Computed values

At the rev-vdW-DF2//r2SCAN+rVV10 level, Al(NMe2)3 adsorbed on α-quartz SiO2(0001) with 9.7 geminal silanols per nm² (molecularly adsorbed at 0.70 per nm²) (remark: the same calculation in r2SCAN+rVV10 missed its lab check; counts from the monomer, though the vapour can be largely dimers; at best metastable, as a reacted form is lower in r2SCAN+rVV10) shows an adsorption energy (negative if bound) of -0.31 eV.

At the RPBE-D3//r2SCAN+rVV10 level, adsorbed W(CO)6 on unpassivated Si(100) with a p(2×2) buckled-dimer reconstruction (molecularly adsorbed at 0.85 per nm²) (remark: the same calculation in r2SCAN+rVV10 missed its lab check; at best metastable, as a reacted form is lower in r2SCAN+rVV10) shows an adsorption energy (negative if bound) of -0.13 eV.